| compound | space group | case | functional | remark | result |
|---|---|---|---|---|---|
| Pd3CuGa2 | Ibam | (010) surface, 6.6 Å film | HSE12s | - | electron work function 4.74 eV |
| Ca3Au4Zn2In2 | P-3m1 | neutral In-on-Au antisite (In_Au) (8-fold site), 33-atom cell, from the pure elements | SG4 | doubtful: it includes the strain energy of another functional's geometry | E_form 0.81 eV |
| Rh2NiAl3 | P2/m | - | DFT (PBEsol) | doubtful: the cells may differ in a second way, such as a distortion that only some of them made, so their differences needn't come from the stated change | D(E) averaged from about 0.4 eV below to about 0.4 eV above EF 0.371 states/eV per atom |
| ZrTi4Ir | C2/m | (010) surface, 9.0 Å film | r2SCAN+SOC | doubtful: it includes the strain energy of another functional's geometry | specific surface energy 1.91 J m⁻² |
| ZrTa5Mo6 | C2/m | neutral Zr-on-Ta antisite (Zr_Ta) (site 1 of 3), 24-atom cell | DFT (LDA) | - | D(E) averaged from about 0.4 eV below to about 0.4 eV above EF 0.982 states/eV per atom |
| AuAl | Pnma | (100) surface, 15.5 Å film | DFT (LDA) | - | D(E) averaged from about 0.2 eV below to about 0.2 eV above EF 0.284 states/eV per atom |
| Ti3WAl2 | P4/mmm | neutral He in an interstitial position (He_i), 24-atom cell | hybrid DFT (HSE06) | - | D(E) averaged from about 0.4 eV below to about 0.4 eV above EF 0.442 states/eV per atom |
| MgPtSn | P-62m | - | DFT (r2SCAN) | - | D(E) averaged from about 0.4 eV below to about 0.4 eV above EF 0.344 states/eV per atom |
| L12 TiPt3 | Pm-3m | - | r2SCAN+D3(BJ) | doubtful: the average over energy may be far from the value at the Fermi level itself, and can even change the other way | D(E) averaged from about 0.4 eV below to about 0.4 eV above EF 0.641 states/eV per atom |
| Fr3TeSe | P-6 | neutral Te-on-Se antisite (Te_Se), 30-atom cell, from the pure elements | PET-MAD-S 1.6 (machine-learned potential) | doubtful: it relaxed to a cell whose proportions differ from the given one's by over 8% | E_form -0.20 eV |
| TiHfCN | Pmm2 | neutral Ti-on-Hf antisite (next to 2 C and 4 N), 32-atom cell | DFT (r2SCAN) | - | average nearest-neighbor outward relaxation at the defect site -0.033 angstrom; largest displacement of a host atom 0.043 angstrom |
| MnCo2Sn | Fm-3m | Sb substituting for Mn, 1 in 8 | AM05 | - | D(E) averaged from about 0.4 eV below to about 0.4 eV above EF 0.463 states/eV per atom; degree of spin polarisation around EF 24.33 %; net μ_spin per cell 38.17 μB; maximum atom-resolved spin moment 3.222 μB |